Simulation summary

amorphous Ga-Zn oxide (Ga:Zn = 5:1), Ga atom (bonded to 5 O; 3.82 Å from the defect) at an O vacancy holding one H (charge +1; as H on metal; the missing O was bonded to 3 Ga; nearest metals Ga at 1.7 Å, Ga at 1.8 Å, Ga at 2.2 Å, Ga at 3.5 Å and Ga at 3.5 Å) | r2SCAN (remark: not checked against measurements; a learned potential made the glass; without the cell's charged background, about 0.2 eV higher per unit of positive charge; with the core hole its sign may differ) | initial-state chemical shift of the Ga 1s binding energy from its mean in the defect-free film 0.58 eV | Ga 1s binding energy shift in the initial-state approximation, relative to the same atom without the defect 0.40 eV
slab model of the tetragonal HfO2 (101) surface (P42/nmc, free-standing, 10 cation layers), indices based on a 3.6 × 3.6 × 5.2 Å unit cell, bare surfaces | r2SCAN+rVV10 (remark: not checked against measurements) | E_surf (mean of both faces) 1.56 J/m² | energy with respect to the bulk monoclinic (P21/c) phase 345.0 meV per cation | total energy of the corresponding bulk phase relative to the bulk m-phase (P21/c) 127.8 meV per cation | size of the vacuum-level shift from one face to the other 0.00 eV
the gas-phase oxidative addition RhCl3 + HCl → RhHCl4 | transition-state theory with Eckart tunneling on r2SCAN-D4//ωB97X-D3(BJ) (remark: the same calculation in ωB97M-V missed its lab check on rates; a ground state's spin is unsure; needs a change of spin, so may be far slower; may be far slower at low pressure; a path in another spin may be far faster) | log10 of the triplet-channel high-pressure limiting rate coefficient in cm³ molecule⁻¹ s⁻¹ at 100 °C -20.7 | log10 of the triplet-channel high-pressure limiting rate coefficient in cm³ molecule⁻¹ s⁻¹ at 200 °C -18.9 | log10 of the triplet-channel high-pressure limiting rate coefficient in cm³ molecule⁻¹ s⁻¹ at 300 °C -17.7 | log10 of the triplet-channel high-pressure limiting rate coefficient in cm³ molecule⁻¹ s⁻¹ at 400 °C -16.8
tetragonal BaTiO3 (P4mm), Mo on Ti's site, with the pure elements as reservoirs | rev-vdW-DF2 with HSE06 band edges (remark: the perfect host is probably unstable at 0 K; not checked against measurements) | defect formation enthalpy with the Fermi energy at midgap 1.94 eV | favored charge state for the Fermi level at the gap center 2 e